crystal & symmetry & system & method & remark & result \\
\hline
HfGaGe & Cmcm, No. 63 & - & DFT-PBEsol & - & magnetic moment 0.00 μB per atom \\
ZrSn2N4 & Imma & - & r²SCAN+rVV10 & - & magnetic moment 0.00 μB per atom \\
La4Se & P4/nmm, No. 129 & - & r²SCAN+rVV10 & - & volume 36.2 Å^3/atom \\
CsYCdS3 & Cmcm, No. 63 & - & r²SCAN+rVV10 & - & crystal density 4.23 g cm⁻³; ΔE vs. competing phases 15 meV atom⁻¹; cohesive energy (E_coh) 4.31 eV atom⁻¹ \\
MgH2 & P-3m1 & - & r²SCAN+rVV10 & - & calculated smallest direct band-gap energy Eg,dir 5.30 eV \\
BaPtO3 & Pbca, No. 61 & - & r²SCAN, with faces that a learned potential relaxed and DFT didn't & - & energy of formation of a 5 nm nanocrystal based on surface slabs optimised with an ML potential instead of DFT -1.611 eV atom⁻¹ \\
MoHg7As7P6 & R3, No. 146 & - & r²SCAN+rVV10 & - & crystal density 7.31 g cm⁻³; ΔE vs. competing phases 234 meV atom⁻¹; cohesive energy (E_coh) 2.43 eV atom⁻¹ \\
W2Tc2O13 & P-1, No. 2 & - & r²SCAN+rVV10 & - & shear modulus 36 GPa; elastic modulus 84 GPa \\
(11-3)-oriented SrCaLaBiO6 surface & Pc, No. 7 & - & DFT (r2SCAN) & - & specific surface energy 1.07 J m⁻² \\
ScTe4 & P4/mcc, No. 124 & - & r²SCAN+rVV10 & - & crystal density 5.91 g cm⁻³; ΔE vs. competing phases 67 meV atom⁻¹; cohesive energy (E_coh) 3.50 eV atom⁻¹; DOS at EF 0.36 per eV per atom \\
BeHf4Zr2Cl12 & P-1, No. 2 & neutral Cl vacancy (V(Cl)), Cl-rich regime & r²SCAN+rVV10 & - & ΔEf 4.75 eV \\
Al7Cr8Sb8PoO48 & Cmm2, No. 35 & - & r²SCAN+U & - & crystal density 5.76 g cm⁻³; ΔE vs. competing phases 47 meV atom⁻¹; DOS at EF 0.19 per eV per atom \\
ScTi3Pt3AuGe4 & Pmm2, No. 25 & - & DFT (r2SCAN) & - & magnetic moment 0.00 μB per atom \\
CuAlF6 & C2/m, No. 12 & - & r²SCAN+rVV10 & - & magnetic moment 0.00 μB per atom \\
(001)-oriented Ca3Hf7C5O3N2 surface & P4/mmm, No. 123 & - & DFT (r2SCAN) & - & specific surface energy 0.60 J m⁻² \\
Cu2In2O5 & Pna21 & (110) surface & r²SCAN+U+rVV10 & - & E_vac − E_VBM 5.19 eV \\
Ba3CaMgSi2N6 & Cc, No. 9 & gap: HSE06, wavelength: 589, thickness: 500 & r²SCAN with independent particles and HSE06's gap, at long wavelengths & - & long-wavelength refractive index (IPA) 2.24; long-wavelength birefringence in the independent-particle approximation 0.026 \\
Pt15TcS16 & C2/m & - & r²SCANh & - & calculated band gap 0.49 eV \\
Mo2FeB2 & P4/mbm, No. 127 & - & DFT (LDA) & - & formation energy -0.46 eV atom⁻¹ \\
CoPdPt2 & P4/mmm, No. 123 & - & DFT (r2SCAN) & - & volume 14.2 Å^3/atom \\
CsCr6Te8 & P-3, No. 147 & - & DFT-PBEsol & the magnetic order is undecided & maximum local magnetic moment 2.94 μ_B; μ0M 0.00 T; unsigned degree of spin polarisation at EF 0.00 %; E(lowest non-FM order) − E(FM) -53 meV per magnetic atom \\
RbSnCl3 & Pnma, No. 62 & - & DFT-PBEsol & - & shear modulus 8 GPa; elastic modulus 22 GPa \\
Cu3GaAl10O18 & P1, No. 1 & - & DFT (r2SCAN) & - & electron DOS mass 0.59 mₑ; DOS effective mass md* for holes 12.94 mₑ; smallest splitting between the lowest and next conduction bands near the conduction band minimum 0.72 eV; smallest principal value of the conduction-band effective mass tensor 0.47 mₑ; maximum directional electron effective mass 0.71 mₑ; energy separation between the CBM and the opposite-spin conduction band edge 0.00 eV \\
Ra4RuO6 & I4/mmm, No. 139 & - & DFT (r2SCAN) & - & incompressibility 84 GPa \\